According to r2SCAN+rVV10, Ba2Sc2Sb2S (space group I4/mmm) has a shortest Sc–S distance of 2.45 Å, a shortest Ba–S distance of 3.08 Å and a shortest Sc–Sb distance of 3.18 Å.
According to r2SCAN meta-GGA, AuRh2Ta (space group P4/mmm, #123) has a shortest Rh–Au distance of 2.75 Å and a shortest Ta–Rh distance of 2.75 Å.
According to r2SCAN meta-GGA, AgRhY (space group P63/mmc, #194) has a minimum Ag–Ag interatomic distance of 2.81 Å and a shortest Y–Rh distance of 2.81 Å.
At the r2SCAN+rVV10 level, C16H8F8I4S2 (space group P-1) shows a shortest C–H distance of 1.09 Å, a shortest C–F distance of 1.33 Å, a minimum C–C interatomic distance of 1.39 Å, a shortest C–S distance of 1.81 Å and a shortest C–I distance of 2.09 Å.